DFT results

Within hybrid DFT (HSE06), calcium carbonate (P21/c, No. 14) (remark: with a line 82% as strong at 935 cm⁻¹) is found to have a strongest infrared line in HSE06 of 1303 cm⁻¹. CrGe2 (Pnma) (double counting: fixed, bands: pbesol, kelvin: 600) was studied in PBEsol+DMFT at 600 K with a fixed double counting, where its magnetic ions' share of the states at the poorer edge of the gap by DMFT, taken as 0 if there is no gap or a wide band sets it equals 0.00 %.